Calculated properties

According to transition-state theory on r2SCAN+rVV10, bis(N,N'-diisopropylacetamidinato)manganese adsorbed on a full inhibitor layer of (dimethylamino)trimethylsilane (bound by SiMe3(NMe2) + H* → SiC3H9* + C2H7N; 0.7 per nm²) on methylated amorphous SiO2 (a model of SiOCH), with 2.8 Si-CH3 and 1.4 OH per nm² (1.45 nm² cell) (remark: not checked against measurements; one patch of a glass that a learned potential made; the slab may have a lower form; with estimated vibrations) has a kB T² d ln k_des/dT for molecular desorption at 250 °C of 0.86 eV, a log10 A (s⁻¹), molecular desorption, 250 °C of 20.0, a log10 k_des (k_des in s⁻¹) for desorption of the intact molecule at 150 °C of 9.7, a log10 k_des (k_des in s⁻¹) for desorption of the intact molecule at 250 °C of 11.7 and a log10 k_des (k_des in s⁻¹) for desorption of the intact molecule at 350 °C of 13.0.
According to transition-state theory on r2SCAN+rVV10, Hf(NO3)4 adsorbed on a full inhibitor layer of (dimethylamino)trimethylsilane (bound by SiMe3(NMe2) + H* → SiC3H9* + C2H7N; 2.5 per nm²) on amorphous HfO2 with 6.7×10¹⁴ OH/cm² (supercell area of 1.19 nm²) (remark: not checked against measurements; it binds more strongly between the inhibitors; one patch of a glass that a learned potential made; rates may be too high at low temperature; with estimated vibrations) has a kB T² d ln k_des/dT for molecular desorption at 250 °C of 0.56 eV, a log10 A (s⁻¹), molecular desorption, 250 °C of 17.7, a log10 k_des (k_des in s⁻¹) for desorption of the intact molecule at 150 °C of 11.0, a log10 k_des (k_des in s⁻¹) for desorption of the intact molecule at 250 °C of 12.3 and a log10 k_des (k_des in s⁻¹) for desorption of the intact molecule at 350 °C of 13.1.
At the transition-state theory on rev-vdW-DF2//r2SCAN+rVV10 level, tricarbonyl(trimethylenemethane)ruthenium adsorbed on a full inhibitor layer of pinacolborane (bound by HBpin → HBpin*; 2.2 per nm²), less one molecule per cell, on clean TiN(100) surface (supercell area of 1.78 nm²) (remark: not checked against measurements; its electronic state is in doubt; the inhibitors move aside, over an unknown barrier; with estimated vibrations) shows a kB T² d ln k_des/dT for molecular desorption at 250 °C of 1.00 eV, a log10 k_des (k_des in s⁻¹) for desorption of the intact molecule at 150 °C of 7.4, a log10 k_des (k_des in s⁻¹) for desorption of the intact molecule at 250 °C of 9.7 and a log10 k_des (k_des in s⁻¹) for desorption of the intact molecule at 350 °C of 11.2.
According to transition-state theory on r2SCAN+rVV10, MoCl5 adsorbed on a full inhibitor layer of aniline (bound by aniline → C6H6N* + ½ H2; 2.7 per nm²), less one molecule per cell, on pristine W(110) (supercell area of 1.48 nm²) (remark: not checked against measurements; with estimated vibrations) has a kB T² d ln k_des/dT for molecular desorption at 400 °C of 5.13 eV, a log10 A (s⁻¹), molecular desorption, 400 °C of 18.7, a log10 k_des (k_des in s⁻¹) for desorption of the intact molecule at 250 °C of -30.8, a log10 k_des (k_des in s⁻¹) for desorption of the intact molecule at 400 °C of -19.7 and a log10 k_des (k_des in s⁻¹) for desorption of the intact molecule at 550 °C of -12.7.